DFT results

| Formula | Space group | Case | Method | Remark | Substitution energy E_sub [eV] |
|---|---|---|---|---|---|
| hexagonal SrPdTe | P63/mmc | S_Te center, 1-in-18 replacement | r2SCAN+rVV10+SOC | doubtful: it includes the strain energy of another functional's geometry | -0.20 |
| monoclinic ScHfTe4 | P2/m | Nb_Hf center, 1-in-4 replacement | r2SCAN+D3(BJ) | - | 1.34 |
| tetragonal ZrNi2Si2 | P4/nmm | Hf_Zr center, 1-in-8 replacement | mBEEF | doubtful: it includes the strain energy of another functional's geometry | 0.45 |
| cubic AgIn3 | Pm-3m | Sn_In center (10-fold site), 1-in-18 replacement | LDA | doubtful: it includes the strain energy of another functional's geometry | 0.07 |
| tetragonal BaLa2ZnS5 | I4/mcm | Hf_La center, 1-in-8 replacement | vdW-DF2 | doubtful: it includes the strain energy of another functional's geometry | 3.75 |
| kotulskite (PdTe) | P63/mmc | Na substituting for Pd, 1 in 16 | optPBE-vdW | doubtful: it includes the strain energy of another functional's geometry | -0.33 |
| Cu2ZnSiSe4 | Pmn21 | Nb substituting for Si, 1 in 4 | PBEsol | - | 0.47 |
| In2Ga5PAs6 | Cm | Si substituting for As (site 1 of 6), 1 in 18 | LDA | doubtful: it includes the strain energy of another functional's geometry | 1.16 |
| orthorhombic V2TiMoO8 | Cmm2 | F_O center (site 3 of 4), 1-in-16 replacement | r2SCAN | - | -1.04 |
| orthorhombic IrPTe | Pca21 | Se_P center, 1-in-8 replacement | PET-OMAD-S (machine-learned potential) | - | 0.83 |
| LiZn2GaS4 | I-42m | Al substituting for Zn, 1 in 8 | HSE06 | doubtful: it includes the strain energy of another functional's geometry | 1.54 |
| monoclinic CdZn4Se2Te3 | Cm | Sb_Te center (next to 3 Cd and 1 Zn), 1-in-9 replacement | SevenNet-l3i5 (machine-learned potential) | - | 1.13 |
| monoclinic Ga4As3Bi | C2 | S_As center (site 1 of 2), 1-in-18 replacement | PBEsol | doubtful | 0.01 |
| rhombohedral Sr2Rh3Sn | R-3m | Na_Sr center, 1-in-8 replacement | r2SCAN+SOC | doubtful: it includes the strain energy of another functional's geometry | 1.07 |
| Mn5Si3-type Y5Si3 | - | Zr_Y center (8-fold site), 1-in-20 replacement | WC | doubtful: it includes the strain energy of another functional's geometry | 0.15 |
| orthorhombic Hf2Zn3Ga | Fmmm | Al_Zn center (site 2 of 2), 1-in-18 replacement | LDA | doubtful: it includes the strain energy of another functional's geometry | -0.26 |